Simulation summary

binary-encounter-Bethe (BEB) theory on Hartree-Fock orbitals with an ωB97M-V threshold predicts that gaseous Pt(O2CH)2 (name: bis(formato)platinum) (remark: not checked against measurements; Hartree-Fock's electronic state may differ from DFT's) has a σ_max (total electron-impact ionization) of 13.8 Å² and an electron energy at the peak of the ionisation cross section of 94 eV. binary-encounter-Bethe (BEB) theory on Hartree-Fock orbitals with an ωB97M-V threshold predicts that gaseous CoCl2(AsH3) (name: (arsine)dichlorocobalt) (remark: not checked against measurements; Hartree-Fock's electronic state may differ from DFT's) has a σ_max (total electron-impact ionization) of 13.8 Å² and an electron energy at the peak of the ionisation cross section of 70 eV. binary-encounter-Bethe (BEB) theory on Hartree-Fock orbitals with an ωB97M-V threshold gives gaseous MoO2Cl2(py) (name: dichlorodioxo(pyridine)molybdenum) (remark: not checked against measurements; Hartree-Fock's electronic state may differ from DFT's) a σ_max (total electron-impact ionization) of 22.9 Å² and an electron energy at the peak of the ionisation cross section of 82 eV. binary-encounter-Bethe (BEB) theory on Hartree-Fock orbitals with an ωB97M-V threshold predicts that gaseous MoOClBr (name: bromochlorooxomolybdenum) (remark: not checked against measurements; Hartree-Fock's electronic state may differ from DFT's) has a σ_max (total electron-impact ionization) of 11.8 Å² and an electron energy at the peak of the ionisation cross section of 74 eV. binary-encounter-Bethe (BEB) theory on Hartree-Fock orbitals with an ωB97M-V threshold gives gaseous Mo(CO)2(N2) (name: dicarbonyl(dinitrogen)molybdenum) (remark: not checked against measurements; Hartree-Fock's electronic state may differ from DFT's) a σ_max (total electron-impact ionization) of 14.5 Å² and an electron energy at the peak of the ionisation cross section of 82 eV. binary-encounter-Bethe (BEB) theory on Hartree-Fock orbitals with an ωB97M-V threshold gives gaseous RhCp(C2H4)(CO) (name: carbonyl(cyclopentadienyl)(ethylene)rhodium) (remark: not checked against measurements; Hartree-Fock's electronic state may differ from DFT's) a σ_max (total electron-impact ionization) of 23.4 Å² and an electron energy at the peak of the ionisation cross section of 79 eV. binary-encounter-Bethe (BEB) theory on Hartree-Fock orbitals with an ωB97M-V threshold gives gaseous CuHF (name: fluorohydridocopper) (remark: not checked against measurements; Hartree-Fock's electronic state may differ from DFT's) a σ_max (total electron-impact ionization) of 4.17 Å² and an electron energy at the peak of the ionisation cross section of 108 eV. binary-encounter-Bethe (BEB) theory on Hartree-Fock orbitals with an ωB97M-V threshold gives gaseous TaF5(PH3) (name: pentafluoro(phosphine)tantalum) (remark: not checked against measurements; Hartree-Fock's electronic state may differ from DFT's) a σ_max (total electron-impact ionization) of 11.5 Å² and an electron energy at the peak of the ionisation cross section of 106 eV. binary-encounter-Bethe (BEB) theory on Hartree-Fock orbitals with an ωB97M-V threshold gives gaseous SiFI (name: fluoroiodosilylene) (remark: not checked against measurements) a σ_max (total electron-impact ionization) of 9.08 Å² and an electron energy at the peak of the ionisation cross section of 60 eV. binary-encounter-Bethe (BEB) theory on Hartree-Fock orbitals with an ωB97M-V threshold predicts that gaseous Hf(NMe2)4 (name: tetrakis(dimethylamido)hafnium (TDMAH)) (remark: not checked against measurements; Hartree-Fock's electronic state may differ from DFT's) has a σ_max (total electron-impact ionization) of 35.7 Å² and an electron energy at the peak of the ionisation cross section of 76 eV. binary-encounter-Bethe (BEB) theory on Hartree-Fock orbitals with an ωB97M-V threshold gives gaseous SbO2(OH) (name: hydroxodioxoantimony) (remark: not checked against measurements) a σ_max (total electron-impact ionization) of 7.68 Å² and an electron energy at the peak of the ionisation cross section of 90 eV. binary-encounter-Bethe (BEB) theory on Hartree-Fock orbitals with an ωB97M-V threshold predicts that gaseous Ge(NCO)4 (name: tetrakis(isocyanato)germane) (remark: not checked against measurements) has a σ_max (total electron-impact ionization) of 17.3 Å² and an electron energy at the peak of the ionisation cross section of 96 eV. binary-encounter-Bethe (BEB) theory on Hartree-Fock orbitals with an ωB97M-V threshold predicts that gaseous GaCl2(OSiH3) (name: dichloro(siloxo)gallium) (remark: not checked against measurements) has a σ_max (total electron-impact ionization) of 13.6 Å² and an electron energy at the peak of the ionisation cross section of 75 eV. binary-encounter-Bethe (BEB) theory on Hartree-Fock orbitals with an ωB97M-V threshold predicts that gaseous TeCl(NHMe) (name: chloro(methylamido)tellurium) (remark: not checked against measurements) has a σ_max (total electron-impact ionization) of 13.0 Å² and an electron energy at the peak of the ionisation cross section of 66 eV. binary-encounter-Bethe (BEB) theory on Hartree-Fock orbitals with an ωB97M-V threshold predicts that gaseous SiOF2 (name: difluorooxosilicon) has a σ_max (total electron-impact ionization) of 5.63 Å². binary-encounter-Bethe (BEB) theory on Hartree-Fock orbitals with an ωB97M-V threshold gives gaseous Ta(tBu)Cl4 (name: (tert-butyl)tetrachlorotantalum) (remark: not checked against measurements; Hartree-Fock's electronic state may differ from DFT's) a σ_max (total electron-impact ionization) of 25.8 Å² and an electron energy at the peak of the ionisation cross section of 74 eV.